{"compound": "InB₇P₆As₂", "space_group": "P3m1", "system": "(0001)-plane biaxial strain: -0.8%", "method": "HSE06+D3(BJ)", "density of states within about 0.4 eV of the Fermi level [states/eV per atom]": 0.068}
{"compound": "Zr2Nb2FeCo", "space_group": "P4212", "method": "MS1", "density of states within about 0.4 eV of the Fermi level [states/eV per atom]": 1.114}
{"compound": "Ta8Ru3In", "space_group": "P4/mmm", "method": "PBEsol", "density of states within about 0.4 eV of the Fermi level [states/eV per atom]": 0.852}
{"compound": "La3MnSb5", "space_group": "P63/mcm", "method": "WC", "density of states within about 0.4 eV of the Fermi level [states/eV per atom]": 0.496, "spin polarisation near the Fermi level [%]": 19.86, "largest spin moment on one atom [μB]": 3.449}
{"compound": "Ti₃Re₈Al", "space_group": "P3m1", "system": "(0001)-plane biaxial strain: +3%", "method": "rSCAN", "remark": "doubtful: the average over energy may be far from the value at the Fermi level itself, and can even change the other way", "density of states within about 0.4 eV of the Fermi level [states/eV per atom]": 0.792}
{"compound": "Cr₃WTi₂C₆", "space_group": "C2/m", "system": "-4.5% uniaxial deformation along [010], cell otherwise fixed", "method": "r2SCAN", "density of states within about 0.4 eV of the Fermi level [states/eV per atom]": 0.410, "spin polarisation near the Fermi level [%]": 37.92, "largest spin moment on one atom [μB]": 2.142, "energy relative to the unstrained cell [meV/atom]": 33.89, "uniaxial stress, positive in tension [GPa]": -25.52}
{"compound": "Ti₃ZrBi₂P₂", "space_group": "P3m1", "system": "P3m1 atomic arrangement with 27% mixed pairs", "method": "r2SCAN-L", "density of states within about 0.4 eV of the Fermi level [states/eV per atom]": 0.523}
{"compound": "Hf₇W₆O₃₀", "space_group": "P3", "method": "r2SCAN+rVV10", "density of states within about 0.4 eV of the Fermi level [states/eV per atom]": 0.187}